rhombohedral Be7C2N2 in R3m, #160
functional: r²SCAN
density: 2.55 g/cm³
energy above competing phases: 79 meV/atom
cohesive energy: 5.31 eV/atom

orthorhombic TlFeO(CO3) in P21212, #18
functional: r2SCAN+U
density: 6.27 g/cm³

Cs2CdGe4 in Pmmn, no spin
functional: r²SCAN
density: 4.29 g/cm³
cohesive energy: 2.76 eV/atom

tetragonal HfCuAg2 in P4mm, #99
functional: r²SCAN
density: 11.15 g/cm³
cohesive energy: 4.05 eV/atom
states at Fermi level: 0.322 per eV per atom